{"compound": "BaAg2S2", "space_group": "P-3m1", "system": "neutral S vacancy, S-rich", "method": "r²SCAN", "formation energy [eV]": 2.86}
{"compound": "cadmium beryllium oxide (Cd2BeO3)", "space_group": "Cmc21", "method": "derived from HSE06, and from the study of doping limits (r2SCAN, against HSE06's band edges)", "span between the two doping limits [eV]": 2.77}
{"compound": "copper mercury cadmium selenide (CuHg7Cd24Se32)", "space_group": "P-43m", "method": "r2SCAN+rVV10", "volume [Å³ per atom]": 28.3}
{"compound": "Mg3BeSe4", "space_group": "I-42m", "method": "HSE06+D3", "calculated band gap [eV]": 3.91}
{"compound": "AgAlTe2", "space_group": "I-42d", "experimental value": "band gap 2.27 eV (chalcopyrite, direct)", "method": "DD-RSH-CAM with spin-orbit coupling", "calculated band gap [eV]": 2.27}
{"compound": "SrAu2Al3", "space_group": "C2/m", "method": "r²SCAN", "formation energy [eV per atom]": -0.61}
{"compound": "iron vanadium telluride (FeVTe3)", "space_group": "P21/m", "method": "r2SCAN+rVV10", "magnetic moment [μB per atom]": 0.00}
{"compound": "Mn-Al compound MnAl3", "space_group": "P-3m1", "method": "r²SCAN", "volume [Å³ per atom]": 14.8}